DFT results

Crystal; Symmetry; Functional; Result
ThNi2Al3; P6/mmm; r2SCAN; "interband part of Im ε(ω) at a photon energy of 3 eV 13; interband part of Im ε(ω) at a photon energy of 5 eV 12"
Sc3NbN4; Cmmm; r2SCAN; "interband part of Im ε(ω) at a photon energy of 0.5 eV 9.8; interband part of Im ε(ω) at a photon energy of 0.75 eV 2.0; interband part of Im ε(ω) at a photon energy of 1 eV 1.3; interband part of Im ε(ω) at a photon energy of 1.25 eV 3.9; interband part of Im ε(ω) at a photon energy of 1.5 eV 11; interband part of Im ε(ω) at a photon energy of 2 eV 2.7"
SrPt3Ga4; P4/mmm; r2SCAN; "interband part of Im ε(ω) at a photon energy of 0.5 eV 87; interband part of Im ε(ω) at a photon energy of 0.75 eV 57; interband part of Im ε(ω) at a photon energy of 1 eV 33; interband part of Im ε(ω) at a photon energy of 1.25 eV 22; interband part of Im ε(ω) at a photon energy of 1.5 eV 19; interband part of Im ε(ω) at a photon energy of 2 eV 11"
Sr4Bi2Sb; I-42d; r2SCAN+rVV10; "interband part of Im ε(ω) at a photon energy of 0.5 eV 37; interband part of Im ε(ω) at a photon energy of 0.75 eV 7.2; interband part of Im ε(ω) at a photon energy of 1 eV 6.8; interband part of Im ε(ω) at a photon energy of 1.25 eV 4.4; interband part of Im ε(ω) at a photon energy of 1.5 eV 1.6; interband part of Im ε(ω) at a photon energy of 2 eV 0.31"
Cr2FeNi9; P4/mmm; r2SCAN; "interband part of Im ε(ω) at a photon energy of 3 eV 17; interband part of Im ε(ω) at a photon energy of 5 eV 5.4"
NiAuBi3; C2/m; r2SCAN; "interband part of Im ε(ω) at a photon energy of 3 eV 18; interband part of Im ε(ω) at a photon energy of 5 eV 6.6"
diyttrium carbide (Y2C); P-3m1; r2SCAN+rVV10; "interband part of Im ε(ω) at a photon energy of 3 eV 6.3; interband part of Im ε(ω) at a photon energy of 5 eV 5.0"
Y2Ir5InGa2; P4/mbm; r2SCAN; "interband part of Im ε(ω) at a photon energy of 3 eV 11; interband part of Im ε(ω) at a photon energy of 5 eV 9.4"
Pd8InGa2; Immm; r2SCAN; "interband part of Im ε(ω) at a photon energy of 3 eV 9.6; interband part of Im ε(ω) at a photon energy of 5 eV 4.9"
Ag5Au6Sb; Immm; r2SCAN; "interband part of Im ε(ω) at a photon energy of 0.5 eV 133; interband part of Im ε(ω) at a photon energy of 0.75 eV 74; interband part of Im ε(ω) at a photon energy of 1 eV 45; interband part of Im ε(ω) at a photon energy of 1.25 eV 30; interband part of Im ε(ω) at a photon energy of 1.5 eV 21; interband part of Im ε(ω) at a photon energy of 2 eV 12"
BaPt5; P6/mmm; r2SCAN; "interband part of Im ε(ω) at a photon energy of 0.5 eV 95; interband part of Im ε(ω) at a photon energy of 0.75 eV 51; interband part of Im ε(ω) at a photon energy of 1 eV 41; interband part of Im ε(ω) at a photon energy of 1.25 eV 37; interband part of Im ε(ω) at a photon energy of 1.5 eV 29; interband part of Im ε(ω) at a photon energy of 2 eV 23"
Sc3HfIr2; Pmc21; r2SCAN; "interband part of Im ε(ω) at a photon energy of 3 eV 14; interband part of Im ε(ω) at a photon energy of 5 eV 12"
ZrPd6Au5; Cmmm; r2SCAN; "interband part of Im ε(ω) at a photon energy of 0.5 eV 56; interband part of Im ε(ω) at a photon energy of 0.75 eV 47; interband part of Im ε(ω) at a photon energy of 1 eV 29; interband part of Im ε(ω) at a photon energy of 1.25 eV 28; interband part of Im ε(ω) at a photon energy of 1.5 eV 29; interband part of Im ε(ω) at a photon energy of 2 eV 25"
Ba4BiSn3O12; Im-3m; r2SCAN; "interband part of Im ε(ω) at a photon energy of 3 eV 3.3; interband part of Im ε(ω) at a photon energy of 5 eV 1.6"
Y2AuGe; P21/m; r2SCAN; "interband part of Im ε(ω) at a photon energy of 3 eV 8.8; interband part of Im ε(ω) at a photon energy of 5 eV 9.1"
Ba4Pd2Au; I-42d; r2SCAN; "interband part of Im ε(ω) at a photon energy of 0.5 eV 36; interband part of Im ε(ω) at a photon energy of 0.75 eV 28; interband part of Im ε(ω) at a photon energy of 1 eV 28; interband part of Im ε(ω) at a photon energy of 1.25 eV 18; interband part of Im ε(ω) at a photon energy of 1.5 eV 16; interband part of Im ε(ω) at a photon energy of 2 eV 7.5"
ScWCr4; F-43m; r2SCAN; "interband part of Im ε(ω) at a photon energy of 3 eV 22; interband part of Im ε(ω) at a photon energy of 5 eV 9.5"
La3Ni8Al; R3m; r2SCAN; "interband part of Im ε(ω) at a photon energy of 0.5 eV 68; interband part of Im ε(ω) at a photon energy of 0.75 eV 45; interband part of Im ε(ω) at a photon energy of 1 eV 47; interband part of Im ε(ω) at a photon energy of 1.25 eV 40; interband part of Im ε(ω) at a photon energy of 1.5 eV 28; interband part of Im ε(ω) at a photon energy of 2 eV 25"
zinc monoarsenide (ZnAs); Imm2; r2SCAN; "interband part of Im ε(ω) at a photon energy of 3 eV 7.0; interband part of Im ε(ω) at a photon energy of 5 eV 11"
Y2RuSn2; C2/m; r2SCAN; "interband part of Im ε(ω) at a photon energy of 0.5 eV 34; interband part of Im ε(ω) at a photon energy of 0.75 eV 26; interband part of Im ε(ω) at a photon energy of 1 eV 29; interband part of Im ε(ω) at a photon energy of 1.25 eV 25; interband part of Im ε(ω) at a photon energy of 1.5 eV 22; interband part of Im ε(ω) at a photon energy of 2 eV 17"
Sc2MoRh5B2; P4/mbm; r2SCAN; "interband part of Im ε(ω) at a photon energy of 0.5 eV 52; interband part of Im ε(ω) at a photon energy of 0.75 eV 37; interband part of Im ε(ω) at a photon energy of 1 eV 25; interband part of Im ε(ω) at a photon energy of 1.25 eV 21; interband part of Im ε(ω) at a photon energy of 1.5 eV 20; interband part of Im ε(ω) at a photon energy of 2 eV 20"
Cu4Au4In; I4/m; r2SCAN; "interband part of Im ε(ω) at a photon energy of 3 eV 8.9; interband part of Im ε(ω) at a photon energy of 5 eV 5.1"
MgHf2Rh4Sn; R-3m; r2SCAN; "interband part of Im ε(ω) at a photon energy of 0.5 eV 31; interband part of Im ε(ω) at a photon energy of 0.75 eV 18; interband part of Im ε(ω) at a photon energy of 1 eV 20; interband part of Im ε(ω) at a photon energy of 1.25 eV 27; interband part of Im ε(ω) at a photon energy of 1.5 eV 22; interband part of Im ε(ω) at a photon energy of 2 eV 14"
CaZrP2; R-3m; r2SCAN; "interband part of Im ε(ω) at a photon energy of 0.5 eV 0.86; interband part of Im ε(ω) at a photon energy of 0.75 eV 0.40; interband part of Im ε(ω) at a photon energy of 1 eV 8.2; interband part of Im ε(ω) at a photon energy of 1.25 eV 21; interband part of Im ε(ω) at a photon energy of 1.5 eV 20; interband part of Im ε(ω) at a photon energy of 2 eV 15"